DFT results

Calculations on LaCrH6 in R-3m with DFT-PBEsol (remark: not the ground state) yield an atomic volume of 9 Å³ per atom.